Computed values

At the r²SCAN level, the (100) surface of NaCuZnSiS4 [I-4] shows a surface energy of 0.41 J/m2. According to r²SCAN, Be8B2Cl5F17 [Pmm2] has a density of 1.81 g/cm³ and a cohesive energy of 4.97 eV/atom. At the HSE06 level, LaLuO3 [R-3] shows a volume of 16.0 Å³/atom. At the r²SCAN+rVV10 level, the (013) surface of Cs4Ag2VAsTe8 [P-1] shows a surface energy of 0.26 J/m2. At the G0W0@r²SCAN level, Zr2VW2ReO16 [P-1] shows a theoretical band gap by G0W0 of 4.17 eV. At the r²SCAN level, the (111) Ba2Ca3Si2N6 surface [C2/c] shows a surface energy of 1.05 J/m2. At the r²SCAN+U+rVV10 level, Ag2CoO2 [R-3m] shows a volume of 11.5 Å³/atom. At the r²SCAN+rVV10 level, ZnIn2SnSb4 [I-42m] shows a net moment of 0.00 μB/atom. According to r²SCAN, NaRh2O4 [Pmmn] has a bulk modulus of 84 GPa. According to PBEsol, the (010) CaSn surface [Cmcm] has a work function of 2.59 eV. At the r²SCAN, without spin-orbit coupling, at 300 K level, Ag32Cu15Ge2O4(PO4)15 [P1] shows a density-of-states mass of the electrons of 1.80 mₑ and a density-of-states mass of the holes of 7.61 mₑ. At the r²SCAN+U level, Y5W4Mo2O26 [P-1] shows a bulk modulus of 71 GPa. According to r²SCAN+rVV10, MgIn2SnAs4 [I-42m] has a net moment of 0.00 μB/atom. At the r²SCAN level, the (001) B5C2N5 surface [P2/c] shows a surface energy of 0.05 J/m2. At the r²SCAN level, SnTaO4 [C2/c] shows a density of 7.87 g/cm³ and a cohesive energy of 6.29 eV/atom. At the r²SCAN level, the (10-10) InGaTeO6 surface [P321] shows a surface energy of 1.49 J/m2. At the r²SCAN level, Ti6Ta3Au4C6 [R3m] shows a density of 11.14 g/cm³, an energy above competing phases of 39 meV/atom, a cohesive energy of 6.61 eV/atom and a states at Fermi level of 0.46 per eV per atom. According to r²SCAN, Mn3Fe10Au3N14 [R-3m] has an energy of formation of -0.11 eV/atom. According to r²SCAN, Y7AlTcSi7O28 [P1] (remark: the magnetic order is undecided) has a net moment of 0.07 μB/atom. According to r²SCAN+rVV10, BaCu3GeO [I4/mmm] has a shear modulus of 43 GPa and a Young's modulus of 112 GPa. According to r²SCAN, with a core hole, CsPa3O2N4 [P21/m] (element: N) has a mean N 1s binding energy with a core hole of 394.46 eV and a range of the N 1s binding energies over the sites of 0.22 eV. According to r²SCAN, the (102) surface of Ta4Ni3Os3Rh2 [Pm] (no spin) has a surface energy of 2.96 J/m2. At the r²SCAN level, CsCu5AuP2 [P3m1] shows a shear modulus of 22 GPa and a Young's modulus of 59 GPa. According to r²SCAN, Y2ZrRu2Ag2 [I4/mmm] has a bulk modulus of 116 GPa. According to r²SCAN+rVV10, Zn8B12O25 [Cm] has a density of 4.27 g/cm³, an energy above competing phases of 54 meV/atom and a cohesive energy of 5.82 eV/atom. According to r²SCAN+rVV10, the (0001) NiTe3 surface [P-3m1] (spin-unpolarized) has a surface energy of 0.21 J/m2. At the HSE06 level, TlCrReO8 [P-3] shows a theoretical band gap of 3.37 eV. At the r²SCAN level, LiRhSi2O6 [C2/c] shows an energy of formation of -2.37 eV/atom. According to r²SCAN, Ta4Pt2C3 [P-3m1] has a shear modulus of 111 GPa and a Young's modulus of 293 GPa. According to DD-RSH-CAM, as a correction to r²SCAN+rVV10, the (001) Cs3Li2SiSe2 surface [P-42m] has an ionisation energy by DD-RSH-CAM of 1.93 eV and an electron affinity by DD-RSH-CAM of -0.79 eV. At the r²SCAN+rVV10 level, LiGdMg2(BF4)8 [P-1] (remark: the magnetic order is undecided) shows a largest atomic moment of 6.84 μB, a magnetisation of 0.17 T and a lead of parallel spins over the best other order of 0.0 meV per magnetic atom. At the HSE06+D3 level, Mg7Ga8SiSe12S8 [P3m1] shows a net moment of 0.00 μB/atom.